{"formula": "tungsten diphosphide", "sg": "Immm", "case": "using the TaP₂ cell parameters", "xc": "MS0", "density of states within about 0.2 eV of the Fermi level [states/eV per atom]": 0.502}
{"formula": "Ba₂Ge₃Sn", "sg": "Pmm2", "xc": "vdW-DF-C09", "density of states within about 0.2 eV of the Fermi level [states/eV per atom]": 0.434}
{"formula": "ZrCdGa₂", "sg": "P4/mmm", "xc": "r2SCAN", "density of states within about 0.2 eV of the Fermi level [states/eV per atom]": 0.280, "mean Fermi velocity [10⁵ m/s]": 8.062}
{"formula": "PtIr2Cu3", "sg": "P-6m2", "case": "+0.75% biaxial strain in the (0001) plane", "xc": "r2SCAN", "density of states within about 0.2 eV of the Fermi level [states/eV per atom]": 1.071, "energy relative to the unstrained cell [meV/atom]": 2.382, "mean in-plane stress, positive in tension [GPa]": 3.523}